First-principles data

Formula & System & Method & Remark & Packing density with the lowest energy per molecule among 2.56, 3.41 and 5.11 [molecules/nm²] \\
\hline
Al$_{2}$O$_{3}$(0001) (α phase, clean surface) & ordered monolayer of the alcohol C4H10O (R-OH → RO* + H*, R = butyl, H* on a surface anion) & BEEF-vdW on rev-vdW-DF2 geometries & this kind of calculation missed its lab check; at one density or more, protons moved, so the layer isn't quite the equation's product; at one density or more, a surface atom has sunk, which raises the work function, and another form may be as low & 3.41 \\